Calculated properties

Crystal	Space group	Case	Theory	Remark	Static dielectric constant
wurtzite MgSe	P63mc	+1.5% biaxial strain in the (11-20) plane, other dimensions held	DFT-PBEsol	-	8
monoclinic CdHgZn2S4	Cm	uniaxial strain ∥ [010]: -0.75%	DFT-PBEsol	doubtful	12
tetragonal KLi2SbS4	I-42m	+4.5% [110]/[001] shear strain	DFT (r2SCAN)	-	7
tetragonal Cs3CdH5	I4/mcm	-	DFT (r2SCAN)	-	8